An oxygen-site vacancy in CuSrSbOSe₂ (P2₁/m, no. 11) was studied in DD-RSH-CAM (remark: further charges may be stable), where its transition level above valence band (+2/0) equals 0.50 eV and its transition level below conduction band (+2/0) equals 1.61 eV.
Within r2SCAN+rVV10, C₂₆H₃₆Cd₂N₂S₆(-111) (P-1, no. 2) (top layer H (out of HS), then H, C (out of CH), half a plane of H, H (out of CH), H₂S, C, S (out of HS) and CdNH₂, from the bulk band edges) is found to have an ionization energy of 4.8 eV.